First-principles data

compound, symmetry, theory, calculated band gap [eV]
Sr2CaAl2N4, #15, DD-r²SCANH with spin-orbit coupling, 3.89